Computed values

Task: estimate the r2SCAN result for AlMo4N5 in R3m.
Answer: volumetric mass density 7.87 g cm⁻³, energy relative to competing phases 175 meV/atom, cohesive energy 5.59 eV atom⁻¹ and total density of states (TDOS) at E<sub>F</sub> 0.32 per eV per atom